Computed values

DFT-HSE06 gives a pair made of N-site P and a N vacancy defect in wurtzite gallium nitride [P63mc, no. 186] (most stable configuration of each charge state) (remark: its two charges lie on unlike sites or axes; not checked against measurements) an ε(+/0) − E_v of 2.77 eV, a pressure coefficient of ε(+1/0) − E_V of -9 meV/GPa and a d(E_C − E_T)/dp, +1/0 level of 47 meV/GPa.
DFT-r2SCAN gives the Σ31 (651)[-111] symmetric tilt grain boundary in bcc W a min. W-W interatomic distance, d_min of 2.51 Å.
DFT-r2SCAN gives an O atom (bonded to 2 In and 2 Zn; 3.54 Å from the defect) at interstitial H (charge -1; as H on metal; nearest metals Zn at 1.7 Å, In at 1.9 Å, Zn at 2.6 Å, Zn at 2.8 Å and Zn at 3.2 Å) in a-InZnO (In:Zn = 1:3) (remark: such values missed their lab check; a learned potential made the glass; usually not the lowest form at this charge) a ¹⁷O quadrupolar coupling constant C_Q of -2.04 MHz and a η (EFG) of 0.43.
PBE0-D3(BJ)//ωB97X-D3(BJ) gives the gas-phase dissociative electron attachment e⁻ + ZrCl3(acac) → ZrCl3 + acac⁻ (acac: acetylacetonato) (remark: not checked against measurements) a thermochemical onset at 0 K of 2.38 eV.
DFT-r2SCAN predicts that an O atom (bonded to 2 In, 1 Ga and 1 Zn; to 2 In and 1 Ga without the defect; 3.63 Å from the defect) at interstitial H (charge -1; as a hydroxyl; nearest metals In at 2.6 Å, In at 2.7 Å, In at 3.0 Å, Zn at 3.0 Å and In at 3.2 Å) in In-Ga-Zn oxide (amorphous, 4:2:3 metal atomic ratio) (remark: such values missed their lab check; a learned potential made the glass; metals trap two of the electrons, and in HSE06 such forms are almost never as stable as charge +1) has a ¹⁷O quadrupolar coupling constant C_Q of 1.52 MHz and a η (EFG) of 0.17.
LAK on r²SCAN geometries predicts that an O atom (neighbours Ga at 1.82 Å (which has 3 O), Ga at 1.83 Å (4 O), Zn at 1.96 Å (4 O); 3.1 Å from the defect) at an O vacancy (charge +1; the missing O was bonded to 2 Ga and 1 Zn; nearest metals Ga at 1.9 Å, Ga at 1.9 Å, Ga at 3.5 Å, Ga at 3.6 Å and Zn at 3.6 Å) in amorphous Ga-Zn oxide (Ga:Zn = 1:1) (remark: not checked against measurements; a learned potential made the glass; the structure isn't a minimum in HSE06; this form is never the stable one in HSE06) has a ¹⁷O isotropic hyperfine coupling constant of -36.0 MHz, a principal ¹⁷O HFCC (smallest in magnitude) of -25.2 MHz, an intermediate-magnitude principal value of the ¹⁷O hyperfine tensor of -25.4 MHz and a principal value of A(¹⁷O) with the largest magnitude of -57.2 MHz.
DFT-HSE06 predicts that an O vacancy near the interface of monoclinic HfO2(001) on amorphous SiO2 (0.2 Å into the monoclinic HfO2 from interface 1, at a site bonded to 2 Hf + 1 Si) (remark: one site in one model) has a M_tot (spin) for charge state +1 of 1 μ_B, a shortest Si–Hf separation across the vacancy, charge state +1 of 3.46 Å and a Hirshfeld spin population of the most spin-polarized atom, Si, charge state +1 of 0.56 μ_B.
DFT-r2SCAN predicts that a Zn atom (bonded to 4 O at 1.84 to 2.03 Å) in low-density a-InGaZnO4 (ρ = 5.53 g/cm³) (non-defective cell, melt-quench realization 7) (remark: such values missed their lab check; a learned potential made the glass) has a ⁶⁷Zn NMR quadrupolar coupling parameter C_Q of -30.4 MHz and a η (EFG) of 0.82.
PBEsol ΔSCF on HSE06 geometries gives an In atom (bonded to 5 O at 2.07 to 2.23 Å; 4.9 Å into the amorphous InGaZnO4 from the interface) in a stack of amorphous SiO2 on amorphous InGaZnO4 (model 2) (remark: atoms' shifts narrowly missed their lab check; one small model of the interface) an In 3d BE shift (reference: mean peak position inside the amorphous InGaZnO4 film) of -0.15 eV, an initial-state component of the indium 3d chemical shift from the mean peak position inside the amorphous InGaZnO4 of -0.17 eV and a screening contribution to the In 3d binding energy shift relative to the average in the amorphous InGaZnO4 interior of 0.02 eV.
ωB97X-D3(BJ) predicts that gaseous BiF2⁺ (singlet, cation of: bismuth difluoride) has a harmonic wavenumber of normal mode 1 of 3 in order of increasing frequency of 196 1/cm, a harmonic wavenumber of normal mode 2 of 3 in order of increasing frequency of 671 1/cm and a harmonic wavenumber of normal mode 3 of 3 in order of increasing frequency of 687 1/cm.
ωB97X-D3(BJ) predicts that gaseous Ni(MeCp)2 (name: bis(methylcyclopentadienyl)nickel) has a Hirshfeld partial charge on nickel of 0.22 e, a Hirshfeld charge on each methylcyclopentadienyl ligand of -0.11 e, a Hirshfeld ρ_s(Ni) of 1.33 and a Hirshfeld spin population on each methylcyclopentadienyl ligand of 0.34.
DFT-r2SCAN predicts that a Zn atom (bonded to 4 O; to 5 O without the defect; 2.50 Å from the defect) at an O vacancy (charge +2; the missing O was bonded to 1 Ga and 3 Zn; nearest metals Zn at 2.0 Å, Zn at 2.5 Å, Zn at 2.7 Å, Ga at 2.8 Å and Ga at 3.1 Å) in In-Ga-Zn oxide (amorphous, 1:3:6 metal atomic ratio) (remark: not checked against measurements; a learned potential made the glass; includes a lasting rearrangement of the glass; without the cell's charged background, about 0.2 eV higher per unit of positive charge; with the core hole its sign may differ) has an initial-state ΔBE(Zn 1s) vs. the Zn mean in the defect-free film of 0.37 eV and a defect-induced initial-state shift in the Zn 1s binding energy of the same atom of 0.08 eV.
DFT-HSE06 gives a vacancy of Ti in tetragonal SrTiO3 [I4/mcm] (charge -3, spin 1/2, about C1 symmetry, nucleus: Ti with 6 O at 1.85 to 2.07 Å, 3.94 Å from the atom with the most spin) (remark: this charge is never the stable one; some of the distortion may be the host's own) an isotropic part of the ⁴⁷Ti hyperfine tensor of 0.92 MHz, an A_dip(⁴⁷Ti) (A∥ = A_iso + 2A_dip) of -0.29 MHz, a C_Q(⁴⁷Ti) of -7.92 MHz, a quadrupole asymmetry parameter of 0.32, an atomic spin population (Voronoi partitioning) of -0.005 electrons and a d-projected spin magnetization within the atom's PAW sphere of -0.006 electrons.
r²SCAN+rVV10//rev-vdW-DF2 predicts that atomic Si adsorbed on Co/Si-terminated CoSi(100) (remark: the same calculation in rev-vdW-DF2 missed its lab check; the slab's lower magnetic state isn't used) has an E_form using SiH4 gas and H2 gas as references of -0.26 eV.
DFT-HSE06 predicts that a pair made of Si-site P and interstitial O in 4H-silicon carbide (4H polytype, charge 0, spin 1/2, on the hexagonal site of Si, about Cs symmetry, nucleus: P with 1 O at 1.59 Å and 3 C at 1.81 to 1.83 Å, part of the defect and with the most spin) (remark: this charge is never the stable one; the isotropic part lacks core polarization) has an eigenvalue of A(³¹P) closest to zero of 380 MHz, a ³¹P principal hyperfine coupling constant (intermediate in magnitude) of 383 MHz and a largest-magnitude principal value of the ³¹P hyperfine tensor of 654 MHz.
r²SCAN + spin-orbit coupling + Boltzmann transport predicts that fcc silver has a resistivity due to electron-phonon scattering at 295 K of 1.75 uOhm cm, a resistivity due to electron-phonon scattering at 373 K of 2.24 uOhm cm and a resistivity due to electron-phonon scattering at 673 K of 4.08 uOhm cm.
rev-vdW-DF2 gives the loss of one I ligand from Al(N(CH3)2)I2* to form Al(N(CH3)2)I* and I* on Al3Ti(110) with Al termination (remark: this method missed its lab check) a forward barrier E_a,fwd, referenced to the adsorbed reactant of 0.06 eV and an apparent activation energy relative to the gas-phase reactant of -2.64 eV.
scalar-relativistic Hartree-Fock gives an isolated pair of neutral Tc and Lu atoms (lowest electronic state found, relative to the separate atoms) (remark: not checked against measurements) an interaction energy at a separation of 0.8 Å of 593.9 eV, an interaction energy at a separation of 0.9 Å of 351.8 eV, an interaction energy at a separation of 1 Å of 211.4 eV, an interaction energy at a separation of 1.1 Å of 129.5 eV, an interaction energy at a separation of 1.2 Å of 80.71 eV and an interaction energy at a separation of 1.3 Å of 50.90 eV.
RPBE//r²SCAN+rVV10 gives the reaction Ge-H* + MoO2Cl2 → Ge-MoO2Cl* + HCl (ligand exchange on a hydrogen-ended surface) on Ge(111) terminated by one H atom per outermost Ge atom (surface supercell of 1.25 nm²) (remark: not checked against measurements) a ΔE‡ (from the adsorbed state) of 1.45 eV, a TS energy vs. separated reactants of 1.73 eV, a reverse barrier from the adsorbed products of 0.53 eV and an overall barrier height, largest energy difference between any state and a later, higher one, counting desorption of 1.73 eV.
r²SCAN+rVV10 gives polar orthorhombic ZrO2 (space group 29) with cation-site Zn at 3.12% and compensating O vacancies on 1.56% of the O sublattice (one Zr31ZnO63 quasi-random supercell as a single-domain (111) film, equibiaxial strain of 0%, Voigt axes set with 1 on the long axis and 3 on the polarization vector counted from the fluorite structure) a clamped-ion contribution to the piezoelectric constant e33 of 0.62 C/m², an internal-strain term of e33 of -2.16 C/m² and a clamped-ion elastic modulus C33 of 415 GPa.
r²SCAN+rVV10 gives the reaction O-H* + AlMe3 → O-AlMe2* + CH4 (first ligand exchange) on a-Ta2O5 with 4.7 OH/nm² (surface supercell of 1.27 nm²) (remark: this method missed its lab check on barriers; one patch of a glass that a learned potential made) a ΔE‡ (from the adsorbed state) of 0.24 eV, a TS energy vs. separated reactants of -1.50 eV and a reverse barrier from the adsorbed products of 1.61 eV.
DD-r²SCAN predicts that Al-site Cd in wurtzite aluminum nitride [P63mc, no. 186] (total magnetic moment 1 μB for q = 0 and 0 μB for q = -1) (remark: such values missed their lab check) has a vertical emission energy for radiative electron capture at charge state 0 of 4.48 eV, a vertical defect-to-conduction-band transition energy, initial charge -1 of 5.78 eV, a vertical luminescence energy for valence-band hole capture, initial defect charge -1 of 0.86 eV and a vertical photoionization energy for hole emission from charge state 0 of 2.17 eV.
DFT-HSE06 gives Nb3Si [I-4] (r2SCAN structure) a ρλ along the a axis at constant λ of 33.9 ×10⁻¹⁶ Ω m², a ρ₀λ product along c (constant mean free path approximation) of 63.1 ×10⁻¹⁶ Ω m² and a constant-mean-free-path ρλ (harmonic mean over the three principal axes) of 40.1 ×10⁻¹⁶ Ω m².
optB86b-vdW gives a bilayer of α-In2Se3 (fourfold side down) on α-In2Se3 (fourfold side up) in AcBbA AbBcA stacking (out-of-plane pressure of 2 GPa, stacking labeled bottom to top, anions in uppercase) (remark: not checked against measurements; a layer's own planes slip at some shifts, so it may keep its form only by symmetry; sensitive to the choice of valence shells) an energy (enthalpy) relative to AcBbA BcCaB stacking of 232.35 meV per unit cell and an interlayer distance between facing atomic planes of 3.489 Å.